First-principles data

Q: What does PBEsol on HSE06 geometries give for an N vacancy with added 2 H (charge +1; 0.3 Å into the amorphous SiO2 from the interface; nearest its centre are H at 1.5 Å, O at 1.5 Å and H at 2.1 Å) in a stack of SiO2 on GaN(1-100) (remark: atoms' shifts narrowly missed their lab check; one small model of the interface; atoms move off their sites; a lower structure may be missing)?
A: The initial-state Ga 2p binding-energy shift caused by the defect (one atom 2.8 Å from the defect's centre, the higher in value of 2 sorts there) is 0.56 eV, the initial-state O 1s binding-energy shift caused by the defect (one atom 3.0 Å from the defect's centre) is 0.63 eV, the initial-state N 1s binding-energy shift caused by the defect (one atom 3.1 Å from the defect's centre, the lower in value of 2 sorts there) is 0.45 eV, the initial-state N 1s binding-energy shift caused by the defect (one atom 3.1 Å from the defect's centre, the higher in value of 2 sorts there) is 1.20 eV, the initial-state Si 2p binding-energy shift caused by the defect (one atom 3.2 Å from the defect's centre) is 0.62 eV and the initial-state N 1s binding-energy shift caused by the defect (one atom 3.4 Å from the defect's centre) is 0.27 eV.